Compound & Space group & Case & Theory & Average nearest-neighbour interatomic distance [Å] & Geometric slab thickness excluding atomic radii [Å] & Minimum atomic pair distance r_min [Å] \\
\hline
Ta2N (10-11) surface & P-31m & 6.7 Å thick & r2SCAN & 2.079 & 5.689 & 2.041 \\
stishovite (SiO2) & P42/mnm & (100) surface, 8.4 Å film & HSE06 & 1.723 & 8.044 & 1.678 \\